Task: estimate the HSE06 hybrid DFT result for the potassium sodium sulfide K₃NaS₂ (P-4m2).
Answer: E_form -1.10 eV/atom

Q: What does HSE06 hybrid DFT give for TiNb₂ intermetallic (Cmmm)?
A: The theoretical energy gap is 0.00 eV.

Task: estimate the r2SCAN-L result for Si5C3Ge2 (I-4m2).
Answer: D(E) averaged from about 0.2 eV below to about 0.2 eV above E_F 0.152 states/eV per atom

Q: What does DFT (PBEsol) give for PdSi2 (I4/mcm) (on the lattice of CoSi2)?
A: The lowest optical phonon frequency at Γ (imaginary shown as negative) is -75.06 cm⁻¹.